Simulation summary

Task: estimate the SOGGA11 result for a neutral Sn vacancy (site 2 of 3) in Sr2PdNi3Sn4 (P-4m2) (30-atom cell, from the pure elements) (remark: doubtful: it includes the strain energy of another functional's geometry).
Answer: formation energy 1.96 eV

Q: What does HISS give for neutral N at an interstitial site in ZrCoGa2 (Cmcm) (32 atoms/cell)?
A: The density of states N(E) averaged over approximately EF ± 0.4 eV is 0.327 states/eV per atom.

Q: What does hybrid DFT (HSE06) give for an Y3CoTe(110) slab (P21/m) (10.4 Å thick film) (remark: doubtful: it includes the strain energy of another functional's geometry)?
A: The specific surface energy is 1.09 J/m².

Task: estimate the DFT-LDA result for the (110) surface of Na5Cl4Br (C2/m) (11.4 Å film) (remark: doubtful: it includes the strain energy of another functional's geometry).
Answer: specific surface energy 0.44 J/m²

Task: estimate the vdW-DF-C09 result for TaTi3Cu6Ga2 (Cm) (remark: doubtful: it includes the strain energy of another functional's geometry).
Answer: formation energy per atom -0.05 eV atom⁻¹

Q: What does PET-OMAD-S (machine-learned potential) give for In4Al2P3SbAs2 (R3)?
A: The VRH shear modulus G is 27.35 GPa, the E_VRH is 71.18 GPa, the elastic tensor component C11 is 97.42 GPa, the elastic tensor component C12 is 45.08 GPa, the elastic tensor component C13 is 34.44 GPa and the elastic tensor component C33 is 115.0 GPa.

Q: What does DFT (PBEsol) give for Na substituting for Y in M'-YTaO4 (P2/c) (1 in 4)?
A: The substitutional energy is 9.65 eV.

Q: What does DFT (PBEsol) give for La3In2 (Immm)?
A: The calculated bandgap energy is 0.00 eV.